We ran harmonic transition-state theory on RPBE//rev-vdW-DF2 on the reaction CN* → C* + N* on Mo(321) precovered with 9.0 C per nm² (1.11 nm² cell) (remark: the surface itself rearranges; the search may have missed a lower arrangement of the layer; may include a further rebuilding of the surface) and found that its 200 °C forward rate constant, log10(k/s⁻¹) is -2.5, its 300 °C forward rate constant, log10(k/s⁻¹) is 0.2, its 400 °C forward rate constant, log10(k/s⁻¹) is 2.1 and its log10 of the site-normalized backward rate constant in s⁻¹ at unit coverages, 300 °C is -5.5.
When the surface reaction Ir(cyclo[CH2CHCHCHCHCH])_ads → Ir_ads + cyclo[CH2CHCHCHCHCH]_ads on Ir(100) is calculated with harmonic transition-state theory on r2SCAN+rVV10//rev-vdW-DF2 (remark: the same calculation in rev-vdW-DF2 missed its lab check on barriers; an earlier saddle may be higher), the 200 °C forward rate constant, log10(k/s⁻¹) is 6.7, the 300 °C forward rate constant, log10(k/s⁻¹) is 7.5, the 400 °C forward rate constant, log10(k/s⁻¹) is 8.1 and the log10 of the site-normalized backward rate constant in s⁻¹ at unit coverages, 300 °C is 2.1.
When the reaction CHNH* → HCN* + H* on Al-terminated D023-ZrAl3(110) is calculated with harmonic transition-state theory on rev-vdW-DF2 (remark: this method missed its lab check on barriers), the 200 °C forward rate constant, log10(k/s⁻¹) is 2.2, the 300 °C forward rate constant, log10(k/s⁻¹) is 4.2, the 400 °C forward rate constant, log10(k/s⁻¹) is 5.6 and the log10 of the site-normalized backward rate constant in s⁻¹ at unit coverages, 300 °C is 3.6.
We ran harmonic transition-state theory on rev-vdW-DF2 on CHCCH(O)CHCCH* → CHCCHCH(O)CC* + H* on Rh(100) (remark: this method missed its lab check on barriers) and found that its 200 °C forward rate constant, log10(k/s⁻¹) is 4.9, its 300 °C forward rate constant, log10(k/s⁻¹) is 6.4, its 400 °C forward rate constant, log10(k/s⁻¹) is 7.4 and its log10 of the site-normalized backward rate constant in s⁻¹ at unit coverages, 300 °C is 7.0.
When the reaction CH3C(CH3)NCH* → CH3C(CH3)N* + CH* on Al-terminated NiAl(100) is calculated with harmonic transition-state theory on r2SCAN+rVV10//rev-vdW-DF2 (remark: the same calculation in rev-vdW-DF2 missed its lab check on barriers; a structure isn't fully relaxed), the 200 °C forward rate constant, log10(k/s⁻¹) is 6.4, the 300 °C forward rate constant, log10(k/s⁻¹) is 7.7, the 400 °C forward rate constant, log10(k/s⁻¹) is 8.7 and the log10 of the site-normalized backward rate constant in s⁻¹ at unit coverages, 300 °C is -3.5.
We ran harmonic transition-state theory on r2SCAN+rVV10//rev-vdW-DF2 on the reaction HCHO* → CH2* + O* on Ru(0001) precovered with 1.3 PhEt per nm² (1.59 nm² cell, PhEt: ethylbenzene) (remark: the same calculation in rev-vdW-DF2 missed its lab check on clean surfaces' barriers) and found that its 200 °C forward rate constant, log10(k/s⁻¹) is 1.0, its 300 °C forward rate constant, log10(k/s⁻¹) is 3.2, its 400 °C forward rate constant, log10(k/s⁻¹) is 4.7 and its log10 of the site-normalized backward rate constant in s⁻¹ at unit coverages, 300 °C is -6.9.
We ran harmonic transition-state theory on rev-vdW-DF2 on the surface reaction MoO2Br2(ad) → MoO2Br(ad) + Br(ad) on the Si termination of tetragonal MoSi2(112) in the presence of preadsorbed Si (16.9 atoms per nm²) (1.24 nm² cell) (remark: this method missed its lab check on clean surfaces' barriers; the surface itself rearranges; the layer rearranges into a lower form than its reference; the layer has a lower arrangement that the search missed; counts from the reactant's rearranged layer; the top may be too high, as its layer is in a higher form than the reactant's; may be too fast, as any rise to the separated fragments isn't counted) and found that its 200 °C forward rate constant, log10(k/s⁻¹) is 11.3, its 300 °C forward rate constant, log10(k/s⁻¹) is 11.5 and its 400 °C forward rate constant, log10(k/s⁻¹) is 11.7.
When the reaction RuCl2(CO)* → RuCl2* + CO* on Al/Ru-terminated RuAl(110) is calculated with harmonic transition-state theory on r2SCAN+rVV10//rev-vdW-DF2 (remark: the same calculation in rev-vdW-DF2 missed its lab check on barriers; the saddle has no imaginary mode on a rigid slab; the saddle is mainly another motion than the bond's breaking; the slab's lower magnetic state isn't used), the 200 °C forward rate constant, log10(k/s⁻¹) is 9.4, the 300 °C forward rate constant, log10(k/s⁻¹) is 10.0, the 400 °C forward rate constant, log10(k/s⁻¹) is 10.4 and the log10 of the site-normalized backward rate constant in s⁻¹ at unit coverages, 300 °C is 8.1.
We ran harmonic transition-state theory on RPBE//rev-vdW-DF2 on the reaction IrF6* → IrF5* + F* on Si-terminated IrSi(011) (axes b < a < c) precovered with 3.8 N(CH3)2 per nm² (1.57 nm² cell) (remark: the layer rearranges into a higher form than its reference, and a lower one may exist; may be too fast, as any rise to the separated fragments isn't counted) and found that its 200 °C forward rate constant, log10(k/s⁻¹) is 4.4, its 300 °C forward rate constant, log10(k/s⁻¹) is 5.8 and its 400 °C forward rate constant, log10(k/s⁻¹) is 6.8.
When the reaction cyclo[CH2CH2CH2CHCHCH]* → chd* + H* on Si/Ti-terminated C54-TiSi2(131) (axes a < b < c) (chd: 1,3-cyclohexadiene) is calculated with harmonic transition-state theory on rev-vdW-DF2 (remark: this method missed its lab check on barriers), the 200 °C forward rate constant, log10(k/s⁻¹) is 9.9, the 300 °C forward rate constant, log10(k/s⁻¹) is 10.3, the 400 °C forward rate constant, log10(k/s⁻¹) is 10.7 and the log10 of the site-normalized backward rate constant in s⁻¹ at unit coverages, 300 °C is 10.1.